Simulation summary

With PBEsol on rescaled r2SCAN geometries, we obtain for cleavage through a sheet of Mn on Al sites in the (111) plane of Al (Fm-3m) (3.63 Mn per nm² or 1 per 4 primitive cells of the plane, neutral cell, cut between atomic planes 2.30 Å apart) (remark: the same calculation in r2SCAN missed its lab check) a relaxed ΔW_sep per Mn atom (bulk-to-surface E_seg, negative if embrittling) of 0.34 eV and a relaxed (W_sep − W_sep,pure)/W_sep,pure of 10.1 %.